Relaxed structures from a DFT study of the reaction Ga(CH3)3(g) → Ga(CH3)2* + CH3* (dissociative adsorption) at two atoms of one trimer (bare As and bare As) on clean InAs(111)B-2×2

They can include metastable forms and reference structures, such as a clean host or a free molecule. Learned potentials proposed many of the starting structures, and made any amorphous part.

A slab (As48C3GaH27In36), relaxed in r2SCAN+rVV10 with the first 45 atoms held:
115
Lattice="14.8993 0 0 7.4496 12.9031 0 0 0 30" pbc="T T F"
H 3.526 0.086 6
H 5.761 1.204 6
H 13.061 3.011 6
H 10.976 4.388 6
H 13.211 5.505 6
H 5.611 7.312 6
H 18.425 8.689 6
H 5.761 9.806 6
H 13.061 11.613 6
As 4.966 0 6.51
As 12.416 4.301 6.51
As 4.966 8.602 6.51
H 12.416 0 7.4
H 1.242 2.151 7.4
H 8.691 2.151 7.4
H 4.966 4.301 7.4
H 8.691 6.452 7.4
H 16.141 6.452 7.4
H 12.416 8.602 7.4
H 8.691 10.753 7.4
H 16.141 10.753 7.4
In 4.966 0 9.15
In 12.416 0 9.15
In 1.242 2.151 9.15
In 8.691 2.151 9.15
In 4.966 4.301 9.15
In 12.416 4.301 9.15
In 8.691 6.452 9.15
In 16.141 6.452 9.15
In 4.966 8.602 9.15
In 12.416 8.602 9.15
In 8.691 10.753 9.15
In 16.141 10.753 9.15
As 0 0 10.028
As 7.45 0 10.028
As 3.725 2.151 10.028
As 11.175 2.151 10.028
As 7.45 4.301 10.028
As 14.899 4.301 10.028
As 3.725 6.452 10.028
As 11.175 6.452 10.028
As 7.45 8.602 10.028
As 14.899 8.602 10.028
As 11.175 10.753 10.028
As 18.624 10.753 10.028
In 7.356 4.299 12.63
In 14.811 8.609 12.629
In 22.261 12.901 12.626
In 11.237 2.101 12.657
In 3.792 2.2 12.66
In 14.885 4.304 12.705
In 3.79 6.402 12.66
In 11.244 6.504 12.657
In 7.432 8.598 12.705
In 11.241 10.703 12.66
In 18.688 10.8 12.655
In 14.875 12.9 12.708
As 2.478 0 13.182
As 9.926 4.305 13.171
As 17.376 8.601 13.187
As 2.492 4.3 13.61
As 9.94 8.6 13.607
As 17.387 12.9 13.599
As 13.672 2.148 13.653
As 6.222 2.151 13.677
As 6.223 6.445 13.673
As 13.676 6.459 13.664
As 13.67 10.749 13.678
As 6.221 10.753 13.654
In 9.94 4.318 15.704
In 17.382 8.604 15.723
In 9.936 12.9 15.717
In 13.556 1.962 16.324
In 2.696 4.298 16.308
In 13.565 6.646 16.34
In 10.148 8.602 16.304
In 21 10.93 16.327
In 17.608 12.886 16.29
In 6.09 2.321 16.361
In 6.096 6.264 16.354
In 13.548 10.58 16.363
As 8.767 2.255 16.837
As 1.301 2.038 16.876
As 12.301 4.306 16.869
As 8.757 6.338 16.901
As 16.214 6.563 16.895
As 19.735 8.602 16.899
As 16.206 10.643 16.893
As 8.746 10.855 16.863
As 12.267 12.898 16.923
As 4.951 4.296 17.632
As 12.404 8.599 17.623
As 19.864 12.901 17.604
H 15.17 12.89 18.965
As 9.271 3.055 19.081
As 11.412 4.298 19.142
As 9.156 11.645 19.141
As 1.713 1.231 19.15
As 9.238 5.539 19.167
As 16.669 7.361 19.167
As 18.823 8.614 19.171
As 16.664 9.859 19.168
As 11.319 12.881 19.186
H 6.549 1.126 19.662
C 7.32 0.388 19.9
H 18.194 12.717 20.176
H 14.284 12.469 20.435
C 10.492 0.315 21.112
Ga 8.724 1.185 21.054
H 11.291 1.019 21.35
H 17.927 12.459 21.901
H 7.321 3.029 22.201
C 8.171 2.409 22.492
H 8.986 3.062 22.809
H 7.867 1.819 23.362

A slab (As48C3GaH27In36), relaxed in r2SCAN+rVV10 with the first 45 atoms held:
115
Lattice="14.8993 0 0 7.4496 12.9031 0 0 0 30" pbc="T T F"
H 3.526 0.086 6
H 5.761 1.204 6
H 13.061 3.011 6
H 10.976 4.388 6
H 13.211 5.505 6
H 5.611 7.312 6
H 18.425 8.689 6
H 5.761 9.806 6
H 13.061 11.613 6
As 4.966 0 6.51
As 12.416 4.301 6.51
As 4.966 8.602 6.51
H 12.416 0 7.4
H 1.242 2.151 7.4
H 8.691 2.151 7.4
H 4.966 4.301 7.4
H 8.691 6.452 7.4
H 16.141 6.452 7.4
H 12.416 8.602 7.4
H 8.691 10.753 7.4
H 16.141 10.753 7.4
In 4.966 0 9.15
In 12.416 0 9.15
In 1.242 2.151 9.15
In 8.691 2.151 9.15
In 4.966 4.301 9.15
In 12.416 4.301 9.15
In 8.691 6.452 9.15
In 16.141 6.452 9.15
In 4.966 8.602 9.15
In 12.416 8.602 9.15
In 8.691 10.753 9.15
In 16.141 10.753 9.15
As 0 0 10.028
As 7.45 0 10.028
As 3.725 2.151 10.028
As 11.175 2.151 10.028
As 7.45 4.301 10.028
As 14.899 4.301 10.028
As 3.725 6.452 10.028
As 11.175 6.452 10.028
As 7.45 8.602 10.028
As 14.899 8.602 10.028
As 11.175 10.753 10.028
As 18.624 10.753 10.028
In 14.813 -0.001 12.627
In 7.355 4.302 12.626
In 14.813 8.604 12.627
In 7.429 -0.001 12.707
In 11.242 2.101 12.658
In 3.788 2.203 12.66
In 14.886 4.301 12.707
In 3.787 6.4 12.66
In 11.243 6.501 12.658
In 7.431 8.603 12.706
In 11.242 10.704 12.658
In 18.692 10.802 12.659
As 2.479 0 13.182
As 9.923 4.301 13.169
As 17.379 8.603 13.183
As 9.94 0.001 13.603
As 2.49 4.301 13.619
As 9.941 8.601 13.603
As 13.675 2.146 13.665
As 6.221 2.154 13.666
As 6.22 6.448 13.667
As 13.676 6.457 13.665
As 13.673 10.746 13.668
As 6.224 10.759 13.667
In 9.914 4.302 15.702
In 17.388 8.607 15.719
In 9.937 12.9 15.717
In 10.151 0.001 16.296
In 13.566 1.955 16.344
In 6.091 2.333 16.345
In 2.682 4.302 16.323
In 6.091 6.268 16.345
In 13.567 6.647 16.342
In 10.152 8.602 16.296
In 13.558 10.564 16.349
In 21.007 10.94 16.347
As 12.288 4.302 16.839
As 1.317 2.028 16.897
As 8.75 2.258 16.878
As 8.749 6.345 16.879
As 16.217 6.575 16.898
As 19.741 8.61 16.892
As 16.212 10.65 16.883
As 8.763 10.856 16.881
As 12.292 12.895 16.89
As 12.403 0.002 17.624
As 4.949 4.3 17.626
As 12.403 8.597 17.625
As 9.204 3.047 19.149
As 11.338 4.303 19.08
As 9.202 5.556 19.15
As 1.776 1.224 19.17
H 14.629 3.43 19.164
H 14.616 5.201 19.191
As 16.677 7.375 19.172
As 18.834 8.625 19.164
As 16.68 9.871 19.157
As 9.23 11.632 19.156
As 11.383 12.879 19.161
C 14.658 4.306 19.817
H 15.624 4.306 20.331
Ga 13.182 4.282 21.144
H 12.723 1.744 21.183
H 12.736 6.819 21.258
C 12.673 2.547 21.922
C 12.684 5.996 21.974
H 11.668 2.565 22.347
H 11.683 5.975 22.407
H 13.368 2.295 22.729
H 13.389 6.218 22.781

A slab (As48C3GaH27In36), relaxed in r2SCAN+rVV10 with the first 45 atoms held:
115
Lattice="14.8993 0 0 7.4496 12.9031 0 0 0 30" pbc="T T F"
H 3.526 0.086 6
H 5.761 1.204 6
H 13.061 3.011 6
H 10.976 4.388 6
H 13.211 5.505 6
H 5.611 7.312 6
H 18.425 8.689 6
H 5.761 9.806 6
H 13.061 11.613 6
As 4.966 0 6.51
As 12.416 4.301 6.51
As 4.966 8.602 6.51
H 12.416 0 7.4
H 1.242 2.151 7.4
H 8.691 2.151 7.4
H 4.966 4.301 7.4
H 8.691 6.452 7.4
H 16.141 6.452 7.4
H 12.416 8.602 7.4
H 8.691 10.753 7.4
H 16.141 10.753 7.4
In 4.966 0 9.15
In 12.416 0 9.15
In 1.242 2.151 9.15
In 8.691 2.151 9.15
In 4.966 4.301 9.15
In 12.416 4.301 9.15
In 8.691 6.452 9.15
In 16.141 6.452 9.15
In 4.966 8.602 9.15
In 12.416 8.602 9.15
In 8.691 10.753 9.15
In 16.141 10.753 9.15
As 0 0 10.028
As 7.45 0 10.028
As 3.725 2.151 10.028
As 11.175 2.151 10.028
As 7.45 4.301 10.028
As 14.899 4.301 10.028
As 3.725 6.452 10.028
As 11.175 6.452 10.028
As 7.45 8.602 10.028
As 14.899 8.602 10.028
As 11.175 10.753 10.028
As 18.624 10.753 10.028
In 14.812 0.003 12.628
In 7.361 4.3 12.628
In 14.808 8.603 12.628
In 11.24 2.102 12.659
In 3.792 2.201 12.659
In 14.883 4.302 12.705
In 3.789 6.404 12.658
In 11.242 6.5 12.659
In 7.433 8.597 12.702
In 11.241 10.706 12.658
In 18.687 10.803 12.658
In 14.878 12.902 12.706
As 2.478 0.002 13.185
As 9.927 4.3 13.185
As 17.374 8.603 13.184
As 9.936 0.001 13.605
As 2.49 4.301 13.606
As 9.941 8.603 13.6
As 13.673 2.149 13.666
As 6.224 2.154 13.669
As 6.22 6.446 13.664
As 13.673 6.455 13.667
As 13.672 10.747 13.669
As 6.226 10.752 13.651
In 2.484 0.007 15.721
In 9.935 4.298 15.721
In 17.377 8.606 15.719
In 13.558 1.959 16.342
In 6.106 2.333 16.348
In 2.696 4.301 16.302
In 6.092 6.268 16.341
In 13.553 6.633 16.346
In 10.149 8.611 16.293
In 13.552 10.566 16.349
In 21.01 10.921 16.322
In 17.598 12.894 16.297
As 1.31 2.043 16.897
As 8.764 2.26 16.9
As 12.286 4.297 16.904
As 8.751 6.352 16.862
As 16.209 6.559 16.884
As 19.73 8.601 16.895
As 16.204 10.642 16.899
As 8.761 10.867 16.885
As 12.289 12.901 16.893
As 4.953 4.299 17.62
As 12.399 8.597 17.619
As 19.863 12.881 17.592
As 9.195 5.592 19.141
As 1.773 1.25 19.169
As 9.177 3.102 19.166
As 11.357 4.363 19.168
As 16.667 7.343 19.157
As 18.818 8.602 19.167
As 16.656 9.84 19.17
As 9.215 11.658 19.16
As 11.377 12.898 19.163
H 10.232 0.081 19.719
H 13.402 1.905 19.74
C 10.328 0.159 20.805
C 13.273 1.868 20.825
H 18.307 12.163 21.134
H 9.329 0.158 21.244
H 13.79 0.966 21.167
Ga 11.365 1.758 21.313
H 13.762 2.739 21.264
H 9.527 3.1 22.549
H 11.033 4.04 22.491
C 10.614 3.039 22.604
H 10.873 2.694 23.611

A slab (As48C3GaH27In36), relaxed in r2SCAN+rVV10 with the first 45 atoms held:
115
Lattice="14.8993 0 0 7.4496 12.9031 0 0 0 30" pbc="T T F"
H 3.526 0.086 6
H 5.761 1.204 6
H 13.061 3.011 6
H 10.976 4.388 6
H 13.211 5.505 6
H 5.611 7.312 6
H 18.425 8.689 6
H 5.761 9.806 6
H 13.061 11.613 6
As 4.966 0 6.51
As 12.416 4.301 6.51
As 4.966 8.602 6.51
H 12.416 0 7.4
H 1.242 2.151 7.4
H 8.691 2.151 7.4
H 4.966 4.301 7.4
H 8.691 6.452 7.4
H 16.141 6.452 7.4
H 12.416 8.602 7.4
H 8.691 10.753 7.4
H 16.141 10.753 7.4
In 4.966 0 9.15
In 12.416 0 9.15
In 1.242 2.151 9.15
In 8.691 2.151 9.15
In 4.966 4.301 9.15
In 12.416 4.301 9.15
In 8.691 6.452 9.15
In 16.141 6.452 9.15
In 4.966 8.602 9.15
In 12.416 8.602 9.15
In 8.691 10.753 9.15
In 16.141 10.753 9.15
As 0 0 10.028
As 7.45 0 10.028
As 3.725 2.151 10.028
As 11.175 2.151 10.028
As 7.45 4.301 10.028
As 14.899 4.301 10.028
As 3.725 6.452 10.028
As 11.175 6.452 10.028
As 7.45 8.602 10.028
As 14.899 8.602 10.028
As 11.175 10.753 10.028
As 18.624 10.753 10.028
In 3.755 2.196 12.647
In 7.4 4.317 12.633
In 14.825 8.599 12.62
In 22.244 12.896 12.624
In 11.224 2.11 12.667
In 14.88 4.293 12.702
In 3.81 6.404 12.669
In 11.218 6.471 12.667
In 7.43 8.608 12.705
In 11.239 10.691 12.655
In 18.673 10.827 12.667
In 14.904 12.894 12.69
As 17.389 8.604 13.186
As 9.913 12.889 13.164
As 9.93 4.286 13.321
As 6.207 2.146 13.555
As 2.488 4.307 13.617
As 13.675 6.459 13.627
As 9.937 8.59 13.603
As 13.68 10.749 13.632
As 9.932 0.021 13.662
As 13.67 2.14 13.655
As 6.247 6.453 13.69
As 21.106 10.755 13.666
In 17.424 8.6 15.721
In 9.911 12.868 15.694
In 9.918 4.274 15.886
In 6.121 2.214 16.186
In 13.55 1.982 16.331
In 2.597 4.284 16.32
In 13.573 6.658 16.284
In 10.15 8.594 16.297
In 13.574 10.579 16.293
In 20.97 10.956 16.341
In 10.094 0.053 16.396
In 6.232 6.329 16.381
As 1.304 1.993 16.902
As 12.383 4.333 16.877
As 16.217 6.584 16.903
As 19.754 8.607 16.935
As 16.215 10.638 16.866
As 8.723 10.836 16.853
As 12.258 12.861 16.859
As 8.624 2.262 17.028
As 8.848 6.355 17.08
As 5.001 4.249 17.368
As 12.403 0.027 17.63
As 12.43 8.628 17.559
As 16.628 9.868 19.149
As 9.192 11.593 19.126
As 11.361 12.808 19.133
As 1.775 1.184 19.165
As 11.678 4.268 19.209
As 16.66 7.374 19.178
As 18.8 8.658 19.194
As 8.379 3.182 19.308
As 9.442 5.371 19.296
H 12.685 6.658 19.469
H 6.541 6.683 19.572
Ga 6.049 4.106 19.703
H 13.867 5.374 19.84
C 12.829 5.693 19.952
C 6.133 5.987 20.308
H 5.117 6.303 20.559
H 5.421 1.794 20.694
H 4.034 2.893 20.773
C 5.119 2.825 20.875
H 12.594 5.776 21.014
H 6.743 6.06 21.212
H 5.379 3.076 21.907
